Simulation summary

Within optB88-vdW//rev-vdW-DF2, a CH3NH2 surface species on ScSi(010) with Sc and Si in the topmost layer (axis lengths c < a < b) (remark: the same calculation in rev-vdW-DF2 missed its lab check on binding energies; the program warned about an electronic state) is found to have a ΔG of adsorption at 200 °C and a pressure of 10 Pa, harmonic adsorbate model of -0.02 eV, a ΔG of adsorption at 300 °C and a pressure of 10 Pa, harmonic adsorbate model of 0.21 eV and a ΔG of adsorption at 400 °C and a pressure of 10 Pa, harmonic adsorbate model of 0.44 eV.
Substitutional B on the Cd site (B_Cd) in wurtzite cadmium selenide (chemical potentials referenced to the elemental phases) was studied in r2SCAN+rVV10 with HSE06 band edges (remark: not checked against measurements), where its defect formation energy E^f for a mid-gap Fermi level equals 2.14 eV and its favoured charge state with the Fermi energy at the middle of the band gap equals 1 e.
nitrogen interstitial in the subsurface region of Pt(111) (N in its lowest-energy position at 2.15–4.3 Å depth, 2.1 atoms nm⁻²) was studied in RPBE on rescaled rev-vdW-DF2 geometries (remark: the same calculation in rev-vdW-DF2 missed its lab check on pure metals), where its incorporation energy of N with μ_N = E(NH3) − 3/2 E(H2) (gas-phase molecules, negative when exothermic) equals 2.97 eV and its ΔE relative to on-surface N equals 1.65 eV.
A Zn atom (neighbours O at 1.97, 2.04, 2.06 and 2.25 Å; H at 1.66 Å; nearest metal Zn at 2.98 Å; 1.66 Å from the defect) at interstitial H (charge -1; as H on metal; nearest metals Zn at 1.7 Å, Ga at 1.7 Å, Zn at 2.8 Å, Zn at 2.9 Å and Ga at 3.1 Å) in amorphous phase of In-Ga-Zn-O with 5:1:3 cation stoichiometry was studied in LAK ΔSCF on r2SCAN geometries (remark: not checked against measurements; a learned potential made the glass; usually not the lowest form at this charge; includes a lasting rearrangement of the glass; without the cell's charged background, about 0.2 eV higher per unit of positive charge), where its core-electron binding energy shift ΔCEBE of Zn 2p from the Zn mean in the defect-free film equals -0.18 eV.